crystal; symmetry; system; measured; theory; result
Cu1 H4 N1 O3 S1; R-3; -; Cu1 H4 N1 O3 S1 (hexagonal, R-3m): density 2.73 g/cm³ (directly measured density); r2SCAN+U; "calculated density 2.58 g/cm3; formation energy with respect to competing phases 75 meV per atom"
C1 Li1 Sc3; Pm-3m; -; -; r²SCAN; "calculated density 2.64 g/cm3; formation energy with respect to competing phases 117 meV per atom; DOS at E_F 1.14 per eV per atom"
Dy2Ti2O7; P21; -; Dy2Ti2O7 (Fd-3m): density 6870 kg/m³, or 6.87 g/cm³; r²SCAN; "calculated density 6.90 g/cm3; formation energy with respect to competing phases -21 meV per atom"
Cr1 Mo1 U4; P6/mmm; -; -; LDA; "calculated density 18.43 g/cm3; formation energy with respect to competing phases 37 meV per atom; DOS at E_F 1.28 per eV per atom"
Ge1 S1; P21/m; -; Ge1 S1 (amorphous): density 3.31 g/cm³ (red-brown form, specific gravity); optB86b-vdW; "calculated density 4.16 g/cm3; formation energy with respect to competing phases 18 meV per atom"
La6CuSb2; Imm2; no spin; -; r²SCAN; "calculated density 6.73 g/cm3; atomization energy per atom 4.34 eV/atom; DOS at E_F 1.038 per eV per atom"
Ba1 Dy2 O12 Pb3 Ta2; R3; -; -; r²SCAN; "calculated density 9.19 g/cm3; formation energy with respect to competing phases 39 meV per atom"
CrGeO3; P-31m; -; -; r²SCAN; "calculated density 4.61 g/cm3; formation energy with respect to competing phases 24 meV per atom; atomization energy per atom 5.19 eV/atom"